Computed values

According to DFT (r2SCAN), Y4AuHg (space group P4/mmm) (keeping the Y4AuZn lattice) has a computed band gap of 0.00 eV.
According to HSE12s, BaCu2Al (space group R-3m) has a computed band gap of 0.00 eV.
According to DFT-PBEsol, ScAl2BP4 (space group Imm2) has a computed band gap of 0.00 eV.
At the hybrid DFT (HSE06) level, Li2AgAsI6 (space group R-3) (under 2 GPa) shows a computed band gap of 2.51 eV.
According to HSEsol, ReMo2Se4Te2 (space group P3m1) has a computed band gap of 0.00 eV.
According to HISS, V6Cr5In (space group Immm) has a computed band gap of 0.00 eV.
According to hybrid DFT (HSE06), Sc6S2OSe6 (space group Imm2) has a computed band gap of 3.35 eV.
According to DFT (LDA), CaB2O4 (space group Cccm) has a computed band gap of 5.37 eV.